Within r2SCAN+rVV10, the Va_W^0 defect (next to 3 S and 3 Se) in W2SSeTe2 (space group P3m1, #156) (24-site supercell) (remark: doubtful: the moment doesn't fit the electron count, so bands are partly filled on this k-mesh) is found to have a net spin moment of the cell of 0.536 μB and a largest spin moment on one atom of 0.051 μB.